First-principles data

- MoSi2-type Au2Al in I4/mmm, (100) surface, 10.0 Å film: MVS calculated electronic band gap 0.00 eV [experiment: bulk Au2Al (phase not stated): band gap = 0 eV (metallic, no gap)]
- Ru2AuAl3, (110) film, about 11 Å thick (on the ordered crystal's own axes), with In for the outermost Al: GGA-PBEsol DOS within ~0.2 eV of EF 0.624 states/eV per atom
- tetragonal Ca₂ScAg₃ in P4/mmm, no. 123: HSE DOS within ~0.4 eV of EF 0.597 states/eV per atom, shear modulus (VRH average) 16.96 GPa, Young's modulus (Voigt–Reuss–Hill average) 45.28 GPa, single-crystal elastic constant C11 63.88 GPa, single-crystal elastic constant C12 39.34 GPa, single-crystal elastic constant C13 33.00 GPa
- monoclinic HfNbC in Cm, no. 8: HSE ΔHf -0.67 eV atom⁻¹
- orthorhombic Co₂PtNi₄(100) in Imm2, no. 44, 3.8 Å thick film: GGA-PBEsol WF 4.70 eV
- tetragonal SrHfIr₂Al in I4̄m2, no. 119: GGA-PBEsol DOS within ~0.4 eV of EF 0.501 states/eV per atom
- rhombohedral Mg₂RhBiO₆ in R3, no. 146, Mgᵢ× defect, 40-atom simulation cell, with respect to the elemental phases: optB86b-vdW (remark: doubtful: it includes the strain energy of another functional's geometry) formation energy -3.45 eV
- monoclinic W₂SeTe₃ in Cm, no. 8, As_{Se} defect (site 2 of 2), 1 out of 4: HSE calculated widest gap in the density of states around EF 0.693 eV, calculated energy separation between the highest filled and lowest empty states 0.000 eV
- Ni2Sn2Sb in P-1, As substituting for Sb, 1 in 6: BEEF-vdW DOS within ~0.4 eV of EF 0.456 states/eV per atom
- cubic CoMn in Pm3̄m, no. 221: rMS-RPBEl DOS within ~0.4 eV of EF 0.713 states/eV per atom, electron spin polarization in an energy window around EF 77.46 %, highest spin magnetic moment among all atomic sites 2.992 Bohr magnetons
- tetragonal GaAl₂AsSb₂ in I4̄m2, no. 119, Sn_{Ga} defect, 1 out of 5: PBEsol+D3 (remark: doubtful: it includes the strain energy of another functional's geometry) substitutional energy 1.09 eV
- tetragonal YMnVSi₂ in I4̄m2, no. 119, v_{V}× defect, 25-atom simulation cell: GGA-PBEsol (remark: doubtful) DOS within ~0.4 eV of EF 0.606 states/eV per atom, electron spin polarization in an energy window around EF -9.65 %, net μ_spin per cell 5.318 Bohr magnetons, highest spin magnetic moment among all atomic sites 1.723 Bohr magnetons
- Nb in Im-3m, Fe substituting for Nb, 1 in 32: HSE (remark: doubtful: it includes the strain energy of another functional's geometry) substitutional energy 1.26 eV
- monoclinic YInGa₂Al₂N₆ in C2, no. 5: DFT-LDA ΔHf -1.10 eV atom⁻¹
- orthorhombic Fr₅Br₄I(100) in Immm, no. 71, 7.9 Å thick film: r²SCAN ionization potential (IP) 5.32 eV
- tetragonal TiNbCN in I4₁md, no. 109: HSE DOS within ~0.4 eV of EF 0.253 states/eV per atom
- monoclinic BaAgCuSeS in C2/m, no. 12: GGA-PBEsol V/N 22.1 Å³/atom
- triclinic Sc₅Ir₃ in P1̄, no. 2, Hᵢ× defect, 32-atom simulation cell, Sc-rich chemical potentials: PET-OMAD-S (machine-learned potential) formation energy -0.62 eV
- trigonal Ti₂CN in P3m1, no. 156, Hf_{Ti} defect (site 6 of 6), 1 out of 24: r²SCAN unit-cell parameter a 3.037 Å, unit-cell edge length c 14.88 Å, average nearest-neighbor distance at the 6-coordinate dopant site 2.168 Å, atomic volume change ΔΩ/Ω0 1.095 %
- In5P2As3 in I-4m2, (100) surface, 8.5 Å film: r²SCAN+D4 ionization potential (IP) 5.21 eV
- tetragonal Nb₂Co₂In(100) in P4/mbm, no. 127, 7.0 Å thick film: MS0 WF 3.98 eV
- monoclinic Hf₃CuZn₈ in Cm, no. 8, V_{Zn}× defect (site 1 of 4), 36-atom simulation cell, with respect to the elemental phases: AM05 (remark: doubtful: it includes the strain energy of another functional's geometry) formation energy 1.18 eV
- tetragonal Co₃Si(100) in I4/mmm, no. 139, 5.3 Å thick film: HSE (remark: doubtful: it includes the strain energy of another functional's geometry) surface energy 1.04 J/m^2
- Nb3Mo2Ru in Cmmm, (010) surface, 20.2 Å film: GAM (remark: doubtful: it includes the strain energy of another functional's geometry) surface energy 2.95 J/m^2